Calculated properties

substitutional fluorine impurity (F_O) in amorphous InGaZnO4, parent site O, CN = 4: Zn (1.91 Å), In (2.09, 2.18, 2.27 Å)
functional: DD-PBE0
remark: a learned potential made the glass; not checked against measurements; one site in one model
ΔE_rxn of O vacancy filling (½F2 reference, charge 0 → +1, E_F = E_C, negative when favored): -3.53 eV
ΔE_rxn of O vacancy filling (½F2 reference, charge +2 → +1, E_F = E_C, negative when favored): -5.65 eV